First-principles data

Cu3Au3Ga (space group P6_3/m, #176), 197Au Mössbauer parameters by r2SCAN => Au quadrupole splitting 0.46 mm/s, principal EFG component Vzz at the Au site 3.92 ×10²¹ V/m², (Vxx − Vyy)/Vzz at the Au site 0.85
Ba2AuIn3Sn4 (space group P-4m2, #115), 197Au Mössbauer parameters by r2SCAN => Au quadrupole splitting -0.56 mm/s, principal EFG component Vzz at the Au site -5.28 ×10²¹ V/m², (Vxx − Vyy)/Vzz at the Au site 0.00
RbIrCl6 (space group R-3m, #166), 193Ir Mössbauer parameters by r2SCAN+rVV10 => Ir quadrupole splitting -5.09 mm/s, principal EFG component Vzz at the Ir site -33.0 ×10²¹ V/m², (Vxx − Vyy)/Vzz at the Ir site 0.00
Mg6Ir2Pd (space group P-3m1, #164), 193Ir Mössbauer parameters by r2SCAN => Ir quadrupole splitting -0.56 mm/s, principal EFG component Vzz at the Ir site -3.62 ×10²¹ V/m², (Vxx − Vyy)/Vzz at the Ir site 0.00
KUAu2Sb2 (space group P-3m1), 197Au Mössbauer spectrum by r2SCAN+rVV10 => Au quadrupole splitting 3.44 mm/s, principal EFG component Vzz at the Au site 32.4 ×10²¹ V/m², (Vxx − Vyy)/Vzz at the Au site 0.00
Y3Pd2Au (space group P4/mmm), 197Au Mössbauer spectrum by r2SCAN => Au quadrupole splitting 0.05 mm/s, principal EFG component Vzz at the Au site 0.43 ×10²¹ V/m², (Vxx − Vyy)/Vzz at the Au site 0.00
TaIr3 (space group P6_3/mmc, #194), 193Ir Mössbauer parameters by r2SCAN => Ir quadrupole splitting -1.89 mm/s, principal EFG component Vzz at the Ir site -11.8 ×10²¹ V/m², (Vxx − Vyy)/Vzz at the Ir site 0.48
Y3Mg3IrZn2 (space group P-62m), 193Ir Mössbauer spectrum by r2SCAN => Ir quadrupole splitting 0.25 mm/s, principal EFG component Vzz at the Ir site 1.61 ×10²¹ V/m², (Vxx − Vyy)/Vzz at the Ir site 0.00
Ag2AuIn (space group I-4m2, #119), 197Au Mössbauer parameters by r2SCAN => Au quadrupole splitting 0.19 mm/s, principal EFG component Vzz at the Au site 1.79 ×10²¹ V/m², (Vxx − Vyy)/Vzz at the Au site 0.00
Sr2AuIn (space group P21/m), 197Au Mössbauer spectrum by r2SCAN => Au quadrupole splitting 2.30 mm/s, principal EFG component Vzz at the Au site 20.0 ×10²¹ V/m², (Vxx − Vyy)/Vzz at the Au site 0.72
Ni8Ir2Ge (space group C2/m), 193Ir Mössbauer spectrum by r2SCAN => Ir quadrupole splitting 0.50 mm/s, principal EFG component Vzz at the Ir site 2.97 ×10²¹ V/m², (Vxx − Vyy)/Vzz at the Ir site 0.79
Ni2AuTe3 (space group P-3m1, #164), 197Au Mössbauer parameters by r2SCAN => Au quadrupole splitting -0.57 mm/s, principal EFG component Vzz at the Au site -5.35 ×10²¹ V/m², (Vxx − Vyy)/Vzz at the Au site 0.00
Mg4IrGe (space group C2/c, #15), 193Ir Mössbauer parameters by r2SCAN => Ir quadrupole splitting -7.01 mm/s, principal EFG component Vzz at the Ir site -45.4 ×10²¹ V/m², (Vxx − Vyy)/Vzz at the Ir site 0.09
La4IrSn3 (space group Pmm2, #25), 193Ir Mössbauer parameters by r2SCAN => Ir quadrupole splitting -5.16 mm/s, principal EFG component Vzz at the Ir site -31.0 ×10²¹ V/m², (Vxx − Vyy)/Vzz at the Ir site 0.70
Y5Ir4Si10 (space group P4/mbm, #127), 193Ir Mössbauer parameters by r2SCAN => Ir quadrupole splitting -1.29 mm/s, principal EFG component Vzz at the Ir site -7.97 ×10²¹ V/m², (Vxx − Vyy)/Vzz at the Ir site 0.57
CmRhIr (space group Imma), 193Ir Mössbauer spectrum by r2SCAN => Ir quadrupole splitting -3.29 mm/s, principal EFG component Vzz at the Ir site -21.2 ×10²¹ V/m², (Vxx − Vyy)/Vzz at the Ir site 0.17